Formula	Space group	Theory	Remark	Computed bandgap energy [eV]
Cl8 H2 Pu1 Sr1	#12	r2SCAN+rVV10	-	1.19
C1 S5 Ta4	#12	HSE06	-	0.00
Ca1 Cu2 Sc1	#123	r2SCAN	-	0.00
Tl2ZnV3F12	C2/m	r2SCAN+U	-	0.00
Al1 Ba2 Bi1 Sb1	#59	HSE06	-	0.00
K3YAc2O6	C2/m	HSE06	-	4.76
O4 Pu1 Tl1	#14	r2SCAN+U	-	1.87
Cl4 Gd1 Na1	#2	HSE06	-	5.77
Pd3 Pt1 Sb4 Sr2	#115	HSE06	-	0.00
I2 O1 Pa1	#160	HSE06	-	1.50
Ba4 Na2 O11 Tc2	#38	HSE06	-	1.47
Ni1 Sc3 Si2	#62	r2SCAN	-	0.00
CaY3Mn4O12	Pm	HSE06	-	0.00
Hg2 Ir1 O6 Rb2	#2	r2SCAN	-	0.80
K2 Mo1 Np1 O6	#139	r2SCAN+U	-	0.92
S5 Sn1 Tb2	#55	HSE06	4f levels left out	0.92